Calculated properties

r²SCAN+rVV10 predicts that C15H15ClF3NO3S in P-1 has an abs(C_Q) for S of 27.9 MHz, a highest nuclear quadrupole resonance frequency of sulfur of 14.7 MHz, a Cl-site V_zz of 35.6 ×10²¹ V/m², a η_Q(Cl) of 0.10, an abs(C_Q) for Cl of 70.2 MHz and a highest nuclear quadrupole resonance frequency of chlorine of 35.2 MHz.
r²SCAN+U+rVV10 shifted to the HSE06 gap gives CoI2·2H2O in P-1 a refractive index in the long-wavelength limit of 1.92, an optical dielectric constant of 3.68, a refractive index at 589 nm of 1.98, a Δn (long-wavelength limit) of 0.152, a Δn at 589 nm of 0.183 and a constringence of 20.
r2SCAN meta-GGA predicts that ZrPd6Pt in P4/mmm has a per-atom electron population of the occupied Zr(4d) states of 2.7, a centre of gravity of the occupied Zr 4d states with respect to the Fermi energy of -3.11 eV, a per-atom electron population of the occupied Pd(4d) states of 9.3, a centre of gravity of the occupied Pd 4d states with respect to the Fermi energy of -2.77 eV, a per-atom electron population of the occupied Pt(5d) states of 9.1 and a centre of gravity of the occupied Pt 5d states with respect to the Fermi energy of -2.51 eV.
r²SCAN+U shifted to the HSE06 gap gives Mg2Cr2O7 in P-1 a refractive index in the long-wavelength limit of 2.16, an optical dielectric constant of 4.66, a refractive index at 589 nm of 2.31, a Δn (long-wavelength limit) of 0.109, a Δn at 589 nm of 0.399 and an optical absorption edge at 1 μm⁻¹ (direct transitions only) of 1.85 eV.